At the r2SCAN meta-GGA level, Li2CaO2 in P-3m1 shows a hole self-trapping energy of 0.40 eV and an energy of the self-trapped hole level above the valence band maximum of 1.68 eV.